Calculated properties

| Crystal | Space group | Method | Formation energy per atom [eV atom⁻¹] | observed |
|---|---|---|---|---|
| KIO4 | I41/a | r2SCAN | -0.76 | formation enthalpy = -467.2 kJ/mol (298 K) |
| ceria (CeO2) | Fm-3m | MACE-MPA-0 (a learned potential that was trained on PBE), at its own relaxed structure and not DFT's | -3.39 | formation enthalpy = -258.8 kcal/mol (cerianite) |